compound & space group & system & method & remark & result \\
\hline
ferroelectric orthorhombic hafnium dioxide & - & nitrogen incorporated on the oxygen sublattice, on the O site with 4 Hf neighbours at a mean 2.18 Å, net spin 0 μB at charge +7 and 1 μB at charge +6 & r²SCAN & it has rearranged away from the named sites; one charge is never the lowest (negative U); an unsure charge correction; a lower structure may be missing & offset ΔQ of the potential energy curve minima for charge states +7 and +6 7.28 amu^½ Å; maximum atomic displacement between charge states +7 and +6 0.80 Å \\
gallium mononitride & - & complex of lithium incorporated on the gallium sublattice and fluorine in an interstitial position, net spin 0 μB at charge +1 and 1 μB at charge 0 & HISS & the same atoms are lower as another defect; the spin is unsure; may be a broken-symmetry spin state & offset ΔQ of the potential energy curve minima for charge states +1 and 0 2.73 amu^½ Å; maximum atomic displacement between charge states +1 and 0 0.40 Å \\
hafnium zirconate & Pc, #7 & lanthanum incorporated on the hafnium sublattice, net spin 1 μB at charge 0 and 0 μB at charge -1 & DD-r2SCAN & the same atoms are lower as another defect & offset ΔQ of the potential energy curve minima for charge states 0 and -1 3.28 amu^½ Å; maximum atomic displacement between charge states 0 and -1 0.22 Å \\
interstitial H close to the interface of Al2O3 on the In-terminated (001) surface of InAs & - & 0.9 Å into the amorphous Al2O3 from interface 2, the lower cation-terminated (001) face of InAs against Al2O3, bonded to 1 O at charge +1, bonded to 1 Al at charge -1 & HSE06 & one site in one model; one charge is only metastable; includes a wider rearrangement of the stack; not converged with the cell's size; its depth differs with its charge; this method missed its lab check; includes rebonding & total mass-weighted displacement, +1/-1 17.5 amu^½ Å \\
beta-trisilicon tetranitride & - & complex of oxygen in an interstitial position and oxygen in an interstitial position, net spin 0 μB at charge 0 and 1 μB at charge -1, in a metastable form at charge 0 & DD-r2SCAN & - & offset ΔQ of the potential energy curve minima for charge states 0 and -1 2.04 amu^½ Å; maximum atomic displacement between charge states 0 and -1 0.30 Å \\
zinc-blende GaAs & F-43m & N on As's site next to a vacancy of As, net spin 1 μB at charge 0 and 0 μB at charge -1, in a metastable form at charge 0 & HISS & one charge is never the lowest (negative U) & offset ΔQ of the potential energy curve minima for charge states 0 and -1 10.46 amu^½ Å; maximum atomic displacement between charge states 0 and -1 0.95 Å \\
α-aluminium oxide & - & copper in an interstitial position, net spin 0 μB at charge +1 and 1 μB at charge 0 & r²SCAN & one charge is never the lowest (negative U) & offset ΔQ of the potential energy curve minima for charge states +1 and 0 4.51 amu^½ Å; maximum atomic displacement between charge states +1 and 0 0.46 Å \\
c-indium sesquioxide & - & complex of tin incorporated on the indium sublattice and a vacancy on the indium sublattice, on the In site with 6 O neighbours at a mean 2.18 Å and the In site with 6 O neighbours at a mean 2.19 Å, net spin 2 μB at charge +2 and 1 μB at charge +1 & HISS & - & offset ΔQ of the potential energy curve minima for charge states +2 and +1 3.08 amu^½ Å; maximum atomic displacement between charge states +2 and +1 0.17 Å \\
4H-carborundum & P63mc, #186 & complex of aluminum incorporated on the silicon sublattice and a vacancy on the carbon sublattice, on the hexagonal site of C and the quasi-cubic site of Si, net spin 0 μB at charge +1 and 1 μB at charge 0, in a metastable form at charge +1 & r²SCAN & - & offset ΔQ of the potential energy curve minima for charge states +1 and 0 1.28 amu^½ Å; maximum atomic displacement between charge states +1 and 0 0.12 Å \\
N on O's site near the interface of amorphous Al2O3 on amorphous InGaZn4O7 & - & 5.2 Å into the amorphous Al2O3 from interface 1, at a site bonded to 3 Al & HSE06 & one site in one model; a metastable level; this method missed its lab check; includes rebonding & total mass-weighted displacement, +1/0 6.8 amu^½ Å \\
low quartz (silicon(IV) oxide) & - & complex of carbon incorporated on the silicon sublattice and fluorine incorporated on the oxygen sublattice, net spin 1 μB at charge 0 and 0 μB at charge -1, in a metastable form at charge -1 & HSE06 & it has rearranged away from the named sites & offset ΔQ of the potential energy curve minima for charge states 0 and -1 2.39 amu^½ Å; maximum atomic displacement between charge states 0 and -1 0.27 Å \\
aluminium nitride & - & gold incorporated on the aluminum sublattice, net spin 1 μB at charge -1 and 0 μB at charge -2 & DD-r2SCAN & - & offset ΔQ of the potential energy curve minima for charge states -1 and -2 3.08 amu^½ Å; maximum atomic displacement between charge states -1 and -2 0.25 Å \\
rutile titanium(IV) oxide & - & technetium incorporated on the titanium sublattice, net spin 2 μB at charge +1 and 3 μB at charge 0 & DD-r2SCAN & depends on the cell's size & offset ΔQ of the potential energy curve minima for charge states +1 and 0 3.31 amu^½ Å; maximum atomic displacement between charge states +1 and 0 0.14 Å \\